Simulation summary

| Formula | Method | Remark | Result | experimental value |
|---|---|---|---|---|
| PbGeO3/LaAlO3 on PbGeO3(001) | a dielectric-dependent hybrid+SOC | this method failed a lab check: barrier for electrons | conduction band offset (LaAlO3 relative to PbGeO3) 3.899 eV | - |
| SrSnO3/YInO3 on SrSnO3(001) | a dielectric-dependent hybrid+SOC | this method failed a lab check: barrier for electrons | conduction band offset (YInO3 relative to SrSnO3) 1.269 eV | - |
| β-Ga2O3–β-(AlxGa1−x)2O3 (x = 0.125) heterointerface on β-Al0.75Ga1.25O3(001) | a dielectric-dependent hybrid+SOC | - | conduction band offset (β-Al0.25Ga1.75O3 relative to β-Ga2O3) 0.193 eV; theoretical bandgap of β-Ga2O3 5.210 eV; theoretical bandgap of β-Al0.25Ga1.75O3 5.407 eV | - |
| Si/Si0.28125Ge0.71875 on Si0.65625Ge0.34375(001) | HSE06+SOC | - | conduction band offset (Si0.28125Ge0.71875 relative to Si) 0.477 eV; valence band offset (Si relative to Si0.28125Ge0.71875) -0.577 eV; theoretical bandgap of Si 0.896 eV; theoretical bandgap of Si0.28125Ge0.71875 0.796 eV | - |
| In0.0625Al0.9375As0.8125P0.1875–GaAs heterointerface on GaAs(001) | HSE06+SOC | - | conduction band offset (GaAs relative to In0.0625Al0.9375As0.8125P0.1875) -0.069 eV; valence band offset (In0.0625Al0.9375As0.8125P0.1875 relative to GaAs) -0.612 eV; theoretical bandgap of In0.0625Al0.9375As0.8125P0.1875 1.985 eV; theoretical bandgap of GaAs 1.304 eV | - |
| La0.5Bi0.5Al0.5Sc0.5O3–SrZrxTi1−xO3 (x = 0.5) heterointerface on SrZr0.5Ti0.5O3(001) | a dielectric-dependent hybrid+SOC | this method failed a lab check: barrier for electrons | conduction band offset (SrZr0.5Ti0.5O3 relative to La0.5Bi0.5Al0.5Sc0.5O3) 0.004 eV | - |
| Al0.5625Ga0.4375N/In0.3125Al0.6875N on GaN(0001) | HSE06+SOC | - | conduction band offset (In0.3125Al0.6875N relative to Al0.5625Ga0.4375N) -0.895 eV; theoretical bandgap of Al0.5625Ga0.4375N 4.217 eV; theoretical bandgap of In0.3125Al0.6875N 2.908 eV | - |
| In0.5Ga0.5As0.875P0.125/In0.875Al0.125As0.1875P0.8125 on InP(001) | HSE06+SOC | - | conduction band offset (In0.875Al0.125As0.1875P0.8125 relative to In0.5Ga0.5As0.875P0.125) 0.304 eV; valence band offset (In0.5Ga0.5As0.875P0.125 relative to In0.875Al0.125As0.1875P0.8125) 0.356 eV; theoretical bandgap of In0.5Ga0.5As0.875P0.125 0.747 eV; theoretical bandgap of In0.875Al0.125As0.1875P0.8125 1.407 eV | - |
| AlxGa1−xAs (x = 0.6875)–GaAs heterointerface on GaAs(110) | HSE06+SOC | - | conduction band offset (GaAs relative to Al0.6875Ga0.3125As) -0.252 eV; valence band offset (Al0.6875Ga0.3125As relative to GaAs) -0.393 eV; theoretical bandgap of Al0.6875Ga0.3125As 1.950 eV; theoretical bandgap of GaAs 1.304 eV | - |
| InAs1−xPx (x = 0.125)–AlxGa1−xSb (x = 0.5625) heterointerface on Al0.5625Ga0.4375Sb(001) | HSE06+SOC | - | conduction band offset (Al0.5625Ga0.4375Sb relative to InAs0.875P0.125) 1.274 eV; valence band offset (InAs0.875P0.125 relative to Al0.5625Ga0.4375Sb) -0.329 eV; theoretical bandgap of InAs0.875P0.125 0.294 eV; theoretical bandgap of Al0.5625Ga0.4375Sb 1.239 eV | - |
| Zn0.875Mg0.125S0.6875Se0.25Te0.0625–Hg0.0625Zn0.9375S0.625Se0.25Te0.125 heterointerface on GaAs(001) | HSE06+SOC | - | conduction band offset (Hg0.0625Zn0.9375S0.625Se0.25Te0.125 relative to Zn0.875Mg0.125S0.6875Se0.25Te0.0625) -0.177 eV; valence band offset (Zn0.875Mg0.125S0.6875Se0.25Te0.0625 relative to Hg0.0625Zn0.9375S0.625Se0.25Te0.125) -0.285 eV; theoretical bandgap of Zn0.875Mg0.125S0.6875Se0.25Te0.0625 2.627 eV; theoretical bandgap of Hg0.0625Zn0.9375S0.625Se0.25Te0.125 2.165 eV | - |
| Al0.625Ga0.375N/AlN on AlN(0001) | HSE06+SOC | - | conduction band offset (AlN relative to Al0.625Ga0.375N) 0.644 eV; theoretical bandgap of Al0.625Ga0.375N 4.692 eV; theoretical bandgap of AlN 5.636 eV | - |
| GaAs/Al0.75Ga0.25As0.5625P0.4375 on GaAs(001) | HSE06+SOC | - | conduction band offset (Al0.75Ga0.25As0.5625P0.4375 relative to GaAs) 0.015 eV; valence band offset (GaAs relative to Al0.75Ga0.25As0.5625P0.4375) 0.577 eV; theoretical bandgap of GaAs 1.304 eV; theoretical bandgap of Al0.75Ga0.25As0.5625P0.4375 1.896 eV | - |
| GaAs1−xPx (x = 0.3125)–GaAs1−xPx (x = 0.0625) heterointerface on AlAs0.8125P0.1875(001) | HSE06+SOC | - | conduction band offset (GaAs0.9375P0.0625 relative to GaAs0.6875P0.3125) -0.128 eV; valence band offset (GaAs0.6875P0.3125 relative to GaAs0.9375P0.0625) -0.089 eV; theoretical bandgap of GaAs0.6875P0.3125 1.611 eV; theoretical bandgap of GaAs0.9375P0.0625 1.395 eV | - |
| InAs1−xPx (x = 0.3125)–InxAl1−xP (x = 0.75) heterointerface on InP(001) | HSE06+SOC | - | conduction band offset (In0.75Al0.25P relative to InAs0.6875P0.3125) 0.655 eV; valence band offset (InAs0.6875P0.3125 relative to In0.75Al0.25P) 0.473 eV; theoretical bandgap of InAs0.6875P0.3125 0.631 eV; theoretical bandgap of In0.75Al0.25P 1.759 eV | - |
| AlxGa1−xN (x = 0.8125)–AlxGa1−xN (x = 0.6875) heterointerface on AlN(0001) | HSE06+SOC | - | conduction band offset (Al0.6875Ga0.3125N relative to Al0.8125Ga0.1875N) -0.202 eV; theoretical bandgap of Al0.8125Ga0.1875N 5.180 eV; theoretical bandgap of Al0.6875Ga0.3125N 4.797 eV | - |
| GaSb–AlP1−xSbx (x = 0.875) heterointerface on GaSb(001) | HSE06+SOC | - | conduction band offset (AlP0.125Sb0.875 relative to GaSb) 0.296 eV; valence band offset (GaSb relative to AlP0.125Sb0.875) 0.504 eV; theoretical bandgap of GaSb 0.589 eV; theoretical bandgap of AlP0.125Sb0.875 1.390 eV | - |
| Al0.25Ga0.75As0.8125P0.1875–In0.3125Al0.25Ga0.4375As heterointerface on GaAs(001) | HSE06+SOC | - | conduction band offset (In0.3125Al0.25Ga0.4375As relative to Al0.25Ga0.75As0.8125P0.1875) -0.299 eV; valence band offset (Al0.25Ga0.75As0.8125P0.1875 relative to In0.3125Al0.25Ga0.4375As) -0.187 eV; theoretical bandgap of Al0.25Ga0.75As0.8125P0.1875 1.767 eV; theoretical bandgap of In0.3125Al0.25Ga0.4375As 1.281 eV | - |
| CdS0.25Te0.75/Hg0.3125Cd0.6875S0.5Te0.5 on Zn0.4375Mg0.5625Te(110) | HSE06+SOC | - | conduction band offset (Hg0.3125Cd0.6875S0.5Te0.5 relative to CdS0.25Te0.75) -0.519 eV; valence band offset (CdS0.25Te0.75 relative to Hg0.3125Cd0.6875S0.5Te0.5) 0.109 eV; theoretical bandgap of CdS0.25Te0.75 1.143 eV; theoretical bandgap of Hg0.3125Cd0.6875S0.5Te0.5 0.733 eV | - |
| InxAl1−xP (x = 0.5625)–In0.4375Al0.1875Ga0.375P heterointerface on GaAs(001) | HSE06+SOC | - | conduction band offset (In0.4375Al0.1875Ga0.375P relative to In0.5625Al0.4375P) 0.074 eV; valence band offset (In0.5625Al0.4375P relative to In0.4375Al0.1875Ga0.375P) -0.100 eV; theoretical bandgap of In0.5625Al0.4375P 2.203 eV; theoretical bandgap of In0.4375Al0.1875Ga0.375P 2.177 eV | - |
| In0.4375Al0.5625As0.75P0.25–In0.1875Ga0.8125As0.875P0.125 heterointerface on InP(001) | HSE06+SOC | - | conduction band offset (In0.1875Ga0.8125As0.875P0.125 relative to In0.4375Al0.5625As0.75P0.25) -0.518 eV; valence band offset (In0.4375Al0.5625As0.75P0.25 relative to In0.1875Ga0.8125As0.875P0.125) -0.440 eV; theoretical bandgap of In0.4375Al0.5625As0.75P0.25 1.670 eV; theoretical bandgap of In0.1875Ga0.8125As0.875P0.125 0.712 eV | - |
| HgxMg1−xS (x = 0.3125)–MgS heterointerface on GaAs(001) | HSE06+SOC | - | conduction band offset (MgS relative to Hg0.3125Mg0.6875S) 1.180 eV; valence band offset (Hg0.3125Mg0.6875S relative to MgS) 0.760 eV; theoretical bandgap of Hg0.3125Mg0.6875S 2.594 eV; theoretical bandgap of MgS 4.534 eV | - |
| SrHfxGe1−xO3 (x = 0.25)–KxNa1−xNbO3 (x = 0.5) heterointerface on SrTiO3(001) | a dielectric-dependent hybrid+SOC | this method failed a lab check: barrier for electrons | conduction band offset (K0.5Na0.5NbO3 relative to SrHf0.25Ge0.75O3) -1.443 eV | - |
| CdxMg1−xS (x = 0.25)–HgxZn1−xSe (x = 0.125) heterointerface on GaAs(001) | HSE06+SOC | - | conduction band offset (Hg0.125Zn0.875Se relative to Cd0.25Mg0.75S) -0.465 eV; valence band offset (Cd0.25Mg0.75S relative to Hg0.125Zn0.875Se) -1.393 eV; theoretical bandgap of Cd0.25Mg0.75S 3.705 eV; theoretical bandgap of Hg0.125Zn0.875Se 1.847 eV | - |
| K0.5Ag0.5TaO3/SrSnO3 on SrSnO3(001) | a dielectric-dependent hybrid+SOC | this method failed a lab check: barrier for electrons | conduction band offset (SrSnO3 relative to K0.5Ag0.5TaO3) -0.015 eV | - |
| AlAs1−xPx (x = 0.8125)–Al0.0625Ga0.9375P0.875Sb0.125 heterointerface on GaAs(001) | HSE06+SOC | - | conduction band offset (Al0.0625Ga0.9375P0.875Sb0.125 relative to AlAs0.1875P0.8125) 0.399 eV; valence band offset (AlAs0.1875P0.8125 relative to Al0.0625Ga0.9375P0.875Sb0.125) -0.740 eV; theoretical bandgap of AlAs0.1875P0.8125 1.854 eV; theoretical bandgap of Al0.0625Ga0.9375P0.875Sb0.125 1.514 eV | - |
| GaAs–Al0.1875Ga0.8125As0.5P0.5 heterointerface on GaAs(001) | HSE06+SOC | - | conduction band offset (Al0.1875Ga0.8125As0.5P0.5 relative to GaAs) 0.237 eV; valence band offset (GaAs relative to Al0.1875Ga0.8125As0.5P0.5) 0.257 eV; theoretical bandgap of GaAs 1.304 eV; theoretical bandgap of Al0.1875Ga0.8125As0.5P0.5 1.798 eV | - |
| KNb0.5Sb0.5O3/SrZr0.75Hf0.25O3 on PrScO3(001) | a dielectric-dependent hybrid+SOC | this method failed a lab check: barrier for electrons | conduction band offset (SrZr0.75Hf0.25O3 relative to KNb0.5Sb0.5O3) 1.634 eV | - |
| Si1−xSnx (x = 0.03125)–Si1−xGex (x = 0.21875) heterointerface on Si(001) | HSE06+SOC | - | conduction band offset (Si0.78125Ge0.21875 relative to Si0.96875Sn0.03125) 0.076 eV; valence band offset (Si0.96875Sn0.03125 relative to Si0.78125Ge0.21875) -0.090 eV; theoretical bandgap of Si0.96875Sn0.03125 0.971 eV; theoretical bandgap of Si0.78125Ge0.21875 0.956 eV | - |
| In0.25Al0.0625Ga0.6875P–AlAs1−xPx (x = 0.375) heterointerface on GaP0.9375Sb0.0625(001) | HSE06+SOC | - | conduction band offset (AlAs0.625P0.375 relative to In0.25Al0.0625Ga0.6875P) -0.423 eV; valence band offset (In0.25Al0.0625Ga0.6875P relative to AlAs0.625P0.375) 0.174 eV; theoretical bandgap of In0.25Al0.0625Ga0.6875P 2.094 eV; theoretical bandgap of AlAs0.625P0.375 1.845 eV | - |
| GaSb–InAs heterointerface on InAs(110) | HSE06+SOC | - | conduction band offset (InAs relative to GaSb) -0.946 eV; valence band offset (GaSb relative to InAs) 0.627 eV; theoretical bandgap of GaSb 0.619 eV; theoretical bandgap of InAs 0.300 eV | the interface of GaSb with InAs: valence band offset 0.5 eV (GaSb's edge is the higher); the interface of InAs with GaSb: conduction band offset 0.88 eV (GaSb's edge is the higher, 300 K) |
| Ba0.5Sr0.5HfO3/CaZrO3 on PbZr0.25Hf0.75O3(001) | a dielectric-dependent hybrid+SOC | this method failed a lab check: barrier for electrons | conduction band offset (CaZrO3 relative to Ba0.5Sr0.5HfO3) 0.014 eV | - |